Simulation summary

At the BEEF-vdW level, CsHS [#11] (remark: without LO-TO splitting) shows a highest Γ-point phonon frequency of 2620 cm-1. At the r2SCAN level, InGeGaTe3 [#107] (-1% biaxial strain in the (100) plane) (remark: without LO-TO splitting) shows a highest Γ-point phonon frequency of 156 cm-1.